Computed values

Calculations on a tellurium atom occupying a phosphorus lattice site (Te(P)) in zinc-blende InP (space group F4̄3m) (charge +1) with DFT (r2SCAN) yield an on-site IFC of Te (isotropic) of 7.5 eV/Å².
Calculations on the cyclo-C(CH₂CH₃)CH₂CH₂CHCH adsorption structure on Ru(101̄5) with rev-vdW-DF2 yield a net QTAIM charge on the adsorbate of -0.26 e, an adsorption-induced work function change at a coverage of one adsorbate per 1.35 nm² of -0.67 eV and a wavenumber of the stiffest harmonic adsorbate mode of 3072 cm^-1.
Calculations on As on Al's site in zinc-blende AlAs (space group F-43m) (charge +2) with DFT (r2SCAN) (remark: such values missed their lab check, which had only other elements) yield an initial-state contribution to the Al 2p XPS binding-energy shift from the pristine crystal, averaged over 11 atoms 4.1 Å from the defect centre of 0.65 eV.
With DFT (r2SCAN), we obtain for an In atom (bonded to 5 O; 3.83 Å from the defect) at interstitial H (charge -1; as H on metal; nearest metals In at 1.7 Å, Zn at 2.3 Å, Ga at 3.0 Å, In at 3.4 Å and In at 3.4 Å) in amorphous oxide with a metal composition of In:Ga:Zn = 2:1:1 (remark: such values missed their lab check, which had only other elements; a learned potential made the glass; usually not the lowest form at this charge) a ¹¹⁵In C_Q of 142 MHz and an EFG tensor asymmetry of 0.26.
With DLPNO-CCSD(T)/CBS//B3LYP-D4 plus ωB97M-V/SMD solvation with no outer waters, we obtain for the aqueous equilibrium [Sn(OH)4(H2O)2] + NH3 ⇌ [Sn(NH3)(OH)4(H2O)] + H2O (remark: not checked against measurements, and ωB97M-V/SMD's mean absolute error on binding constants is 8.1 log units) a decimal logarithm of the equilibrium constant K at 25 °C of 5.6.
With DFT (r2SCAN), we obtain for an O atom (neighbours Ga at 1.81 Å (which has 4 O), Zn at 1.97 Å (4 O), In at 2.15 Å (5 O); 2.81 Å from the defect) at an O vacancy (charge +1; the missing O was bonded to 2 In and 1 Ga; nearest metals Ga at 1.3 Å, In at 1.9 Å, In at 2.7 Å, Ga at 3.3 Å and Zn at 3.6 Å) in low-density amorphous InGaZnO₄ (5.53 g/cm³) (remark: not checked against measurements; a learned potential made the glass; this form is never the stable one in HSE06) a ¹⁷O Fermi contact term of -26.2 MHz, a principal ¹⁷O hyperfine coupling constant of smallest magnitude of -16.0 MHz, a ¹⁷O hyperfine tensor eigenvalue of second-largest magnitude of -16.1 MHz and a largest-magnitude principal component of the oxygen-17 hyperfine interaction of -46.6 MHz.
Calculations on Ta₃Ru₅B₂ (space group P4/mbm) (r2SCAN structure) with PBEsol + Boltzmann transport with a constant relaxation time (remark: the same calculation in r2SCAN missed its lab check on Hall coefficients for a constant mean free path; so anisotropic that a polycrystal's value can lie far from the mean) yield a weak-field ordinary Hall coefficient at 295 K with the magnetic field along the a axis of -8.51 ×10⁻¹⁰ m³/C, a low-field ordinary RH (295 K, H ∥ c) of 24.1 ×10⁻¹⁰ m³/C and an ordinary RH at 295 K (low-field limit, directional average, negative if electron-like) of 2.38 ×10⁻¹⁰ m³/C.
Calculations on CN(1−) (solvent: water) (singlet; ligand, in any protonation state: cyanide) with ωB97M-V/SMD//B3LYP-D4 with no outer waters yield an intrinsic atomic orbital (IAO) charge of the most negative donor atom of -0.61 e.
With DFT (r2SCAN), we obtain for an O atom (bonded to 1 In and 3 Zn; 2.79 Å from the defect) at an O vacancy holding two H (charge 0; as two H on metals; the missing O was bonded to 1 In, 1 Ga and 1 Zn; nearest metals Zn at 1.9 Å, Ga at 1.9 Å, In at 2.3 Å, Zn at 3.4 Å and Zn at 3.5 Å) in amorphous oxide with a metal composition of In:Ga:Zn = 5:1:6 (remark: not checked against measurements; a learned potential made the glass; with the core hole its sign may differ) an initial-state ΔBE(O 1s) vs. the O mean in the defect-free film of 0.13 eV and an O 1s binding energy shift without final-state effects, relative to the same atom in the absence of the defect of -0.09 eV.
Calculations on the reaction O-H* + HfCl4 → O-HfCl3* + HCl on monoclinic HfO₂(1̄11) hydroxylated to 2.3 OH/nm² at terminal sites and 2.3 OH/nm² at bridging sites (1.31 nm² cell) with r2SCAN+rVV10 (remark: this method missed its lab check on barriers; the saddle may be that of another motion) yield an activation barrier from the adsorbed state of 0.55 eV, a ΔE‡ relative to the separated reactants of -2.48 eV and a highest barrier measured from an on-path minimum of 0.62 eV.
Calculations on a carbon atom occupying an oxygen lattice site (C(O)) in B4 ZnO (charge 0, spin 1, about C1 symmetry, nucleus: Zn with 3 O at 1.96 to 2.01 Å and 1 C at 2.01 Å, 2.01 Å from the atom with the most spin) with hybrid DFT (HSE06) yield a ⁶⁷Zn quadrupolar coupling constant CQ of 5.97 MHz, an asymmetry parameter of the electric-field-gradient (EFG) tensor of 0.74, a net spin within the atom's Voronoi cell of 0.089 electrons, a s-projected spin magnetization within the atom's PAW sphere of 0.012 electrons, a site-projected net spin of p character (PAW sphere) of 0.030 electrons and a Nd↑ − Nd↓ in the atom's PAW sphere of 0.039 electrons.
With r2SCAN+rVV10, we obtain for the reaction O-SiH2(NEt2)* + NH2 → O-SiH(NEt2)* + NH3 (hydrogen abstraction by a radical; following O-H* + SiH2(NEt2)2 → O-SiH2(NEt2)* + HNEt2; the grafted Si is bonded to one O of the surface) on α-cristobalite SiO₂(101) with a single-silanol surface concentration of 4.9 × 10¹⁴ cm⁻² (1.63 nm² cell) a TS bond length of the new N-H bond of 1.57 Å, a saddle-point distance R(Si···H) of the bond broken in the reaction of 1.58 Å and a TS imaginary frequency (lower bound) of 408 cm^-1.
With harmonic transition-state theory on rev-vdW-DF2, we obtain for the reaction Al(N(CH₃)₃)* → Al* + N(CH₃)₃* on Al/Rh-terminated RhAl(110) (remark: this method missed its lab check on barriers) a log₁₀ of the forward rate constant kf (s⁻¹) at 200 °C of 2.7, a log₁₀ of the forward rate constant kf (s⁻¹) at 300 °C of 4.6, a log₁₀ of the forward rate constant kf (s⁻¹) at 400 °C of 5.9 and a log10 of the reverse rate constant in s⁻¹ at 300 °C, per site at unit coverages of 8.6.
With r2SCAN-D4/SMD//B3LYP-D4 with 12 explicit outer waters, we obtain for the aqueous equilibrium [Mn(C3H4N2)(H2O)5]²⁺ ⇌ [Mn(C3H4N2)(OH)(H2O)4]⁺ + H⁺ (ligand, in any protonation state: pyrazole) (remark: the same calculation in ωB97M-V/SMD missed its lab check; the method's mean absolute error on like measurements is 2.6 log units) a dissociation constant (pKa, 25 °C) of 7.0.
Calculations on a Si atom (bonded to 2 O at 1.63 to 1.64 Å and 2 Si at 2.28 to 2.33 Å; 1.8 Å from the defect's centre; 0.8 Å into the Si from the interface) at a regular Si-Si bond with added H (charge +1; 1.1 Å into the Si from the interface) in a stack of SiO2 on Si(001) (model 3) with PBEsol ΔSCF on HSE06 geometries (remark: atoms' shifts narrowly missed their lab check; one small model of the interface; the named bond stays whole, and another breaks; the frozen core made Si's shifts 12% too large in test molecules) yield a Si 2p binding energy shift with respect to the same atom without the defect of 0.40 eV, an initial-state Si 2p binding energy shift relative to the same atom in the defect-free structure of 0.37 eV and a ΔEB^final(Si 2p), screening term only, vs. the same atom without the defect of 0.03 eV.
Calculations on WSi₂ (space group I4/mmm) (C11b structure, under a constant hydrostatic pressure of 4 GPa, in tension along [100], other stresses relaxed, stress and strain counted from the hydrostatic state) with DFT (r2SCAN) yield an ε_trans (⊥ load, ⊥ [010]) at ε_axial = +1% of -0.1 %, an ε_trans (⊥ load, ⊥ [010]) at ε_axial = +2.5% of -0.3 %, an ε_trans (⊥ load, ⊥ [010]) at ε_axial = +5% of -0.6 %, an ε_trans (⊥ load, ⊥ [010]) at ε_axial = +7.5% of -0.9 %, an ε_trans (⊥ load, ⊥ [010]) at ε_axial = +10% of -1.2 % and an ε_trans (⊥ load, ⊥ [010]) at ε_axial = +12.5% of -1.4 %.